Calculated properties

At the DFT-HSE06 level, MgCd2Te3 (space group Cc) shows a computed minimum direct band gap of 2.08 eV and a computed Eg^SOC of 1.79 eV.
According to DFT-HSE06, triclinic LaLuCu₂W₄O₁₆ (space group P1) has a computed minimum direct band gap of 2.78 eV, a computed Eg^SOC of 2.68 eV, a calculated density of 7.60 g/cc and an energy relative to competing phases of 47 meV/atom.